Simulation summary

The Mn_Ga–Sc_Ga pair in gallium(III) nitride (GaN) (charge +2, spin 1, about Cs symmetry, nucleus: Ga with 4 N at 1.92 to 2.04 Å, 3.18 Å from the atom with the most spin, mean of 2 alike) was studied in PBEsol on HSE06 geometries, where its ⁶⁹Ga nuclear quadrupole coupling eQV_zz/h equals 29.7 MHz and its Voronoi spin population of the atom equals 0.010 electrons.
The Fe_Ga–Li_i pair in beta-gallia (charge +1, spin 5/2, on the Ga site with 6 O at a mean 2.00 Å, about C1 symmetry, nucleus: Ga with 4 O at 1.83 to 1.86 Å, 3.3 Å from the atom with the most spin) was studied in PBEsol on HSE06 geometries, where its ⁶⁹Ga nuclear quadrupole coupling eQV_zz/h equals 13.0 MHz and its Voronoi spin population of the atom equals 0.010 electrons.